r2SCAN run on RbKMoCl4Br2 [No. 5], uniaxial strain ∥ [001]: +2.4% finished: longest Rb–neighbour distance in the first coordination sphere = 3.741 Å, average strain perpendicular to the loading direction = -0.716 %
rVV10 run on As2TeSeBr2 [No. 1] finished: E − E(Pm order, 46% unlike pairs) = 77.95 meV atom⁻¹
r2SCAN run on VIr2Co [No. 59] finished: mean density of states in a window of roughly ±0.2 eV centred on E_F = 0.749 states/eV per atom
r2SCAN run on V6MoFe [No. 65] finished: formation energy from the elements = -0.05 eV atom⁻¹
PBEsol run on C6H12N2O4Sn [No. 15] (remark: doubtful) finished: hole effective mass (harmonic mean over directions) = 4.489 mₑ
HSE06 run on AlGa2 [I4/mmm], on the lattice of InGa2 finished: calculated bandgap = 0.00 eV
EAM (force field) run on CoCu5 [No. 10] finished: mean atomic volume = 11.7 Å³/atom
LDA run on KLiZn3O4 [No. 8], under biaxial strain of +1.5% in the (001) plane (remark: doubtful: the differences between the cells may be largely numerical noise or rounding) finished: m_e* = 0.29 mₑ
SevenNet-l3i5 (machine-learned potential) run on ordered Ba1.5Ca0.5Ag2SeTeF2 [No. 107], under biaxial strain of +0.8% in the (001) plane finished: elastic strain energy = 0.443 meV atom⁻¹, avg. in-plane stress (+ = tension) = 0.372 GPa
BEEF-vdW run on C22H10Cl4N2 [No. 2], pressure: 6 GPa (remark: doubtful) finished: hole effective mass (harmonic mean over directions) = 1.734 mₑ
PET-OMat-S (machine-learned potential) run on SrAg2Pt [No. 63] finished: bulk modulus B_0 = 57 GPa
PET-OMAD-S (machine-learned potential) run on zirconium monogermanide [No. 216] finished: mean atomic volume = 27.5 Å³/atom